DFT-r2SCAN run on ordered Sc0.25Ga0.75N (Pmn21, #31), no spin finished: volume = 11.5 Å³/atom
DFT-r2SCAN run on GaAgSiO5 (P2, #3) (remark: the magnetic order is undecided) finished: net magnetic moment = 0.04 μB/atom